DFT results

compound, space group, theory, calculated energy gap [eV]
In3N2P, Imm2, HSE, 0.00
Ra2GeO4, I4/mmm, HISS, 4.64